First-principles data

Crystal, System, Method, Remark, ¹⁷O quadrupole coupling constant (C_Q) [MHz]
amorphous InGaZnO4 (cooled at 3 K/ps), "O atom (bonded to 2 In and 2 Ga at 1.85 to 2.39 Å), defect-free, quenched sample 3", r2SCAN with semicore states, "such values missed their lab check; a learned potential made the glass; the sign means little, as η is near 1", 3.17